Simulation summary

Calculations on carbon at the selenium position (CSe) in antimonselite (Sb₂Se₃) (Wyckoff position 4c, coordinated by 3 Sb at an average distance of 2.87 Å) with HSE yield a d_NN(C–Se) at q = +4 of 1.82 Å, a C dopant offset from the lattice site at q = +4 of 3.22 Å, a d_NN(C–Se) at q = +2 of 1.80 Å, a C dopant offset from the lattice site at q = +2 of 0.48 Å, a d_NN(C–Sb) at q = -2 of 2.09 Å and a C dopant offset from the lattice site at q = -2 of 0.69 Å.